crystal  space group  theory  result
La2TiPdAs2O2  P-4m2, no. 115  r2SCAN shifted to the HSE06 gap  no(589 nm) 3.09; nc(589 nm) 2.90
CdGaBr5  C2/c, no. 15  r2SCAN+rVV10 shifted to the HSE06 gap  index of refraction at 15° to the a-axis for a wavelength of 589 nm 1.97; index of refraction for b-polarized light (589 nm) 1.98; index of refraction at 589 nm for light polarized 13° from the c-axis 2.04
RbNaTeBr6  P312  r2SCAN+rVV10 shifted to the HSE06 gap  no(589 nm) 2.22; nc(589 nm) 2.21
CsNaZrCl6  P-31c, no. 163  r2SCAN+rVV10 shifted to the HSE06 gap  no(589 nm) 1.68; nc(589 nm) 1.69
WTe3O12  P-1  r2SCAN shifted to the HSE06 gap  index of refraction at 14° to the a-axis for a wavelength of 589 nm 2.22; index of refraction at 589 nm for light polarized 40° from the c-axis 2.22; refractive index for 589 nm light polarised at an angle of 34° to the b-axis 2.27
Li4MnFe3O8  C2/m, no. 12  r2SCAN+U shifted to the HSE06 gap  index of refraction at 7° to the a-axis for a wavelength of 589 nm 2.02; refractive index approximately perpendicular to (001) at a wavelength of 589 nm 2.36; index of refraction for b-polarized light (589 nm) 2.45
Ba4NpN5  I4  r2SCAN shifted to the HSE06 gap  no(589 nm) 2.91; nc(589 nm) 2.64
Zr3PoCl7  P1, no. 1  r2SCAN+rVV10 shifted to the HSE06 gap  index of refraction at 21° to the a-axis for a wavelength of 589 nm 2.49; index of refraction at 589 nm for light polarized 33° from the c-axis 2.60; refractive index for 589 nm light polarised at an angle of 56° to the b-axis 2.93
CrNbO4  C2/m, no. 12  r2SCAN+U shifted to the HSE06 gap  index of refraction at 16° to the a-axis for a wavelength of 589 nm 2.17; index of refraction for b-polarized light (589 nm) 2.19; index of refraction at 589 nm for light polarized 33° from the c-axis 2.28
Pb(VO)2(PO4)2  P21/c, no. 14  r2SCAN+U shifted to the HSE06 gap  index of refraction at 589 nm for light polarized 39° from the c-axis 1.86; index of refraction for b-polarized light (589 nm) 1.95; index of refraction at 39° to the a-axis for a wavelength of 589 nm 1.96
FeOF  Pmn21  r2SCAN+U shifted to the HSE06 gap  refractive index along the a axis at 589 nm 2.14; index of refraction for b-polarized light (589 nm) 1.94; nc(589 nm) 2.11
C10H10CaO8S2  P-1, no. 2  r2SCAN+rVV10 shifted to the HSE06 gap  index of refraction at 9° to the a-axis for a wavelength of 589 nm 1.59; index of refraction at 589 nm for light polarized 38° from the c-axis 1.85; refractive index for 589 nm light polarised at an angle of 20° to the b-axis 1.94
LiCuThSe3  Cmcm, no. 63  r2SCAN shifted to the HSE06 gap  refractive index along the a axis at 589 nm 2.94; index of refraction for b-polarized light (589 nm) 2.78; nc(589 nm) 2.95
C8H10N16O5  C2/c, no. 15  r2SCAN+rVV10 shifted to the HSE06 gap  index of refraction at 23° to the a-axis for a wavelength of 589 nm 1.79; index of refraction for b-polarized light (589 nm) 1.94; index of refraction at 589 nm for light polarized 19° from the c-axis 2.34
PtBr4  P2/c, no. 13  r2SCAN+rVV10 shifted to the HSE06 gap  index of refraction for b-polarized light (589 nm) 3.58; index of refraction at 589 nm for light polarized 36° from the c-axis 3.62; index of refraction at 19° to the a-axis for a wavelength of 589 nm 4.08
AcMgON  Pca21, no. 29  r2SCAN shifted to the HSE06 gap  refractive index along the a axis at 589 nm 2.45; index of refraction for b-polarized light (589 nm) 2.32; nc(589 nm) 2.42